Simulation summary

a-In–Ga–Zn–O with cation ratio In:Ga:Zn = 1:3:2, O atom (neighbours Ga at 1.86 Å (which has 3 O), Ga at 1.90 Å (4 O), In at 2.10 Å (5 O); 2.29 Å from the defect) at an O vacancy (charge +1; the missing O was bonded to 1 In, 1 Ga and 1 Zn; nearest metals Ga at 1.7 Å, Zn at 2.0 Å, In at 2.5 Å, Ga at 3.1 Å and In at 3.4 Å) by LAK on r2SCAN geometries (remark: not checked against measurements; a learned potential made the glass; this form is never the stable one in HSE06) => A_iso(¹⁷O) -65.4 MHz, ¹⁷O hyperfine tensor eigenvalue closest to zero -56.4 MHz, intermediate-magnitude ¹⁷O A-tensor principal component -56.9 MHz, largest-magnitude principal value of the ¹⁷O hyperfine tensor -82.9 MHz
a-In–Ga–Zn–O with cation ratio In:Ga:Zn = 4:1:1, O atom (neighbours Ga at 1.85 Å (which has 4 O), Zn at 1.97 Å (4 O), Zn at 2.05 Å (4 O), Zn at 2.24 Å (4 O); H at 1.86 Å; 1.87 Å from the defect) at interstitial H (charge 0; as H on metal; nearest metals Zn at 1.8 Å, Zn at 2.3 Å, Zn at 2.3 Å, Ga at 2.3 Å and Ga at 2.5 Å) by HSE06 on r2SCAN geometries (remark: a learned potential made the glass; the structure isn't a minimum in HSE06; this form is never the stable one in HSE06) => A_iso(¹⁷O) -71.0 MHz, ¹⁷O hyperfine tensor eigenvalue closest to zero -38.0 MHz, intermediate-magnitude ¹⁷O A-tensor principal component -38.0 MHz, largest-magnitude principal value of the ¹⁷O hyperfine tensor -136 MHz
a-In–Ga–Zn–O with cation ratio In:Ga:Zn = 1:1:2, O atom (neighbours Ga at 1.87 Å (which has 4 O), Zn at 1.94 Å (4 O), In at 2.07 Å (3 O); 3.43 Å from the defect) at an O vacancy (charge +1; the missing O was bonded to 1 In, 1 Ga and 2 Zn; nearest metals In at 1.6 Å, Zn at 2.3 Å, Zn at 2.5 Å, Ga at 2.7 Å and Zn at 3.5 Å) by HSE06 on r2SCAN geometries (remark: not checked against measurements; a learned potential made the glass; this form is never the stable one in HSE06) => A_iso(¹⁷O) -27.9 MHz, ¹⁷O hyperfine tensor eigenvalue closest to zero -15.1 MHz, intermediate-magnitude ¹⁷O A-tensor principal component -15.4 MHz, largest-magnitude principal value of the ¹⁷O hyperfine tensor -53.2 MHz
amorphous gallium-zinc oxide (5:1 Ga:Zn), O atom (neighbours Ga at 1.81 Å (which has 3 O), Ga at 2.01 Å (5 O), Ga at 2.11 Å (5 O); 3.0 Å from the defect) at an O vacancy holding one H (charge 0; as H on metal; the missing O was bonded to 3 Ga; nearest metals Ga at 1.3 Å, Ga at 1.7 Å, Ga at 2.8 Å, Ga at 3.3 Å and Ga at 3.5 Å) by r²SCAN (remark: not checked against measurements; a learned potential made the glass; this form is never the stable one in HSE06) => A_iso(¹⁷O) -33.3 MHz, ¹⁷O hyperfine tensor eigenvalue closest to zero -22.7 MHz, intermediate-magnitude ¹⁷O A-tensor principal component -23.3 MHz, largest-magnitude principal value of the ¹⁷O hyperfine tensor -53.9 MHz